Calculated properties

WC run on SnNi₂Se₃ in P-3m1 (remark: doubtful: it includes the strain energy of another functional's geometry) finished: enthalpy of formation = -0.28 eV per atom
HSE06 run on YZrCo₂ in P4/mmm (remark: doubtful: it includes the strain energy of another functional's geometry) finished: enthalpy of formation = -0.37 eV per atom
r2SCAN run on molybdenum phosphide in P3m1, Ta_Mo, 1 out of 18 finished: a-axis lattice constant = 3.239 Å, c-axis length = 3.190 Å, average distance from the dopant site to its 6 nearest neighbors = 2.481 Å, ΔV_atom/V_atom = 0.523 %
HSE06 run on BaInCrF6 in P3m1, Cd substituting for In, 1 in 6 (remark: doubtful) finished: calculated largest spacing between adjacent energy levels near the Fermi level = 1.711 eV
r2SCAN run on Bi2FeAlO6 in R-3, neutral Bi vacancy, 40-atom cell (remark: not the ground state) finished: total magnetic moment per cell = 17 μ_B, largest on-site spin moment = 3.869 μ_B
r2SCAN run on Sc₂Rh₃Sn₂ in R3m, Si_Sn (11-fold site), 1 out of 8 finished: a-axis lattice constant = 4.479 Å, c-axis length = 21.64 Å, average distance from the dopant site to its 11 nearest neighbors = 2.865 Å, ΔV_atom/V_atom = -1.552 %
r2SCAN run on TiNbMo₂ in P4/mmm, Ag_Mo, 1 out of 16 finished: average DOS within approximately ±0.4 eV of the Fermi level = 1.041 states/eV per atom
HSE06 run on MnFe₃Co₂ in Cmmm, (010) surface, film 17.9 angstroms in thickness finished: workfunction = 4.86 eV
HSEsol run on LiMgInO3 in Imm2, (010) surface, 10.7 Å film finished: calculated smallest valence-to-conduction band gap at the same k-point = 3.725 eV
HSE06 run on 8H-zinc sulphide finished: calculated largest spacing between adjacent energy levels near the Fermi level = 3.307 eV, calculated gap between the highest occupied and lowest unoccupied levels = 3.307 eV; vs experiment: band gap 3.83 eV (8H)
MS-PBEl run on L12 FePd₃, Bi_Fe, 1 out of 8 finished: average DOS within approximately ±0.4 eV of the Fermi level = 0.789 states/eV per atom, spin polarization near EF = -38.49 %, total magnetic moment per cell = 31.83 μ_B, largest on-site spin moment = 3.504 μ_B
HISS run on Mg4PtSi2 in R-3m, (11-20) surface, 6.6 Å film finished: workfunction = 3.99 eV
PET-OMat-S (machine-learned potential) run on Hg₂ZnS₃ in Cmc2₁, (100) surface, film 6.0 angstroms in thickness finished: E_surf = 0.19 J m-2
HSE06 run on Cu₈Sn in I4/mmm, (100) surface, film 7.8 angstroms in thickness (remark: doubtful) finished: average DOS within approximately ±0.2 eV of the Fermi level = 0.255 states/eV per atom
WC run on LuTlS₂ in R-3m, Cd_Tl, 1 out of 7 (remark: doubtful: it includes the strain energy of another functional's geometry) finished: substitution energy E_sub = 1.18 eV
r2SCAN+SOC run on V₃W₃N₄ in P4mm, (110) surface, film 8.2 angstroms in thickness finished: workfunction = 3.56 eV
PBEsol run on rock-salt gallium(III) phosphide, (001) surface, film 5.1 angstroms in thickness finished: calculated E_gap = 0.00 eV; vs experiment: bulk GaP (phase not stated): band gap 2.24 eV (indirect, approximate)
r2SCAN run on MnPdNi4 in F-43m, neutral N interstitial, 24-atom cell, from the pure elements finished: ΔEf = 0.84 eV
r2SCAN run on WPd₂Pt₆ in Immm finished: average volume per atom = 15.2 Å³/atom
PBEsol run on Ag₂InGaTe₄ in I-42m, (100) surface, film 15.7 angstroms in thickness finished: EA = 4.09 eV
PBEsol run on CaBe2Ge2-type YIr₂Si₂, Y_Ir (q = 0) (5-fold site), supercell size: 30 atoms finished: average DOS within approximately ±0.4 eV of the Fermi level = 0.418 states/eV per atom
r2SCAN run on CaPt₂Ga₂ in P4/nmm finished: enthalpy of formation = -0.95 eV per atom
PBEsol run on InAl₂N₃ in Imm2, Hᵢ (q = 0), vs. pure elements, 54 atoms/cell finished: ΔEf = 1.59 eV
HSE06 run on Pb₂CdSn₂S₅ in C2/m, Sᵢ (q = 0), supercell size: 30 atoms finished: calculated largest spacing between adjacent energy levels near the Fermi level = 0.619 eV, calculated gap between the highest occupied and lowest unoccupied levels = 0.619 eV